Computed values

Within PBE, Cu3Co (Fm-3m) is found to have a ΔHf of 0.21 eV atom⁻¹.

Within PBEsol, CrReO4 (P-43m) is found to have a ΔHf of -1.32 eV atom⁻¹.